DFT results

Compound  System  Theory  Remark  Layer-resolved density of states at E_F for cation layer 7 [per eV per cation]  Layer-resolved density of states at E_F for cation layer 8 [per eV per cation]
short-circuited IrAl(110)/ZrO2(001)/IrAl(110) capacitor with a ferroelectric Pca2_1 film  8 cation layers thick, CsCl-type IrAl strained to match the film, single domain with abrupt interfaces, polarization relative to cubic fluorite, layers numbered along the polarization direction  r2SCAN+rVV10  not checked against measurements  0.0036  0.063
a shorted capacitor of polar (Pca21) Hf0.5Zr0.5O2 (001) between RuAl(110) electrodes  8 cation planes thick, ordered alloy, CsCl-type RuAl strained to fit the film, abrupt single-domain model, polarization counted from cubic fluorite, polarized from bottom to top, with one O vacancy in the outermost layer at the top interface, one per 79 Å², neutral cell, planes counted from the interface that the polarization points away from  r2SCAN+rVV10  not checked against measurements  0.0056  0.12
wurtzite AlN(0001) film sandwiched between two Mo(110) electrodes under short-circuit boundary conditions  8 cation planes thick, bcc Mo strained to fit the film, abrupt single-domain model, polarized from bottom to top, with one N moved from the film's outermost layer into the electrode at the bottom interface, one per 42 Å², neutral cell, planes counted from the interface that the polarization points away from  r2SCAN+rVV10  not checked against measurements  0.0048  0.027
wurtzite-phase GaN (0001) layer between two grounded Re (0001) contacts  8 cation planes thick, hcp Re strained to fit the film, abrupt single-domain model, planes counted from the interface that the polarization points away from  r2SCAN+rVV10  not checked against measurements  0.018  0.052